First-principles data

Calculations on COOH(ads) → CO(ads) + OH(ads) on Ru(0001) with harmonic transition-state theory on rev-vdW-DF2 (remark: this method missed its lab check on barriers) yield a decadic logarithm of the forward rate coefficient in s⁻¹ at 200 °C of 9.2, a decadic logarithm of the forward rate coefficient in s⁻¹ at 300 °C of 10.0, a decadic logarithm of the forward rate coefficient in s⁻¹ at 400 °C of 10.6 and a log₁₀(k_−1/s⁻¹), reverse step, per site with θ = 1 for each reacting adsorbate, T = 300 °C of 1.5. Calculations on the dissociation of adsorbed BN into adsorbed B and N on Mo(321) with harmonic transition-state theory on optB88-vdW//rev-vdW-DF2 (remark: the same calculation in rev-vdW-DF2 missed its lab check on barriers) yield a decadic logarithm of the forward rate coefficient in s⁻¹ at 200 °C of -3.1, a decadic logarithm of the forward rate coefficient in s⁻¹ at 300 °C of -0.3, a decadic logarithm of the forward rate coefficient in s⁻¹ at 400 °C of 1.7 and a log₁₀(k_−1/s⁻¹), reverse step, per site with θ = 1 for each reacting adsorbate, T = 300 °C of 5.2. Calculations on the step Rh(CH2CHCH2)3* + O* → Rh(CH2CHCH2)2(CH2CHCH)* + OH* on Rh(111) with a preadsorbed O coverage of 10.2 nm⁻² (1.57 nm² cell) with harmonic transition-state theory on r2SCAN+rVV10//rev-vdW-DF2 (remark: the same calculation in rev-vdW-DF2 missed its lab check on clean surfaces' barriers; the slab's lower magnetic state isn't used; may be too fast, as any rise to the separated fragments isn't counted) yield a log10 of the forward rate coefficient in s⁻¹ per surface site at 200 °C, for unit coverages of the reactants of -4.0, a log10 of the forward rate coefficient in s⁻¹ per surface site at 300 °C, for unit coverages of the reactants of -1.1 and a log10 of the forward rate coefficient in s⁻¹ per surface site at 400 °C, for unit coverages of the reactants of 1.0.